formula  case  theory  remark  oxygen-17 quadrupolar coupling C_Q [MHz]  EFG asymmetry parameter η
low-density non-crystalline InGaZnO₄ (mass density 4.75 g/cm³)  O atom (bonded to 1 In, 1 Ga and 1 Zn; 3.03 Å from the defect) at an O vacancy (charge 0; the missing O was bonded to 1 In and 2 Ga; nearest metals Ga at 1.5 Å, In at 1.9 Å, Ga at 2.7 Å, Zn at 3.2 Å and Zn at 3.3 Å)  r2SCAN  such values missed their lab check; a learned potential made the glass  5.26  0.09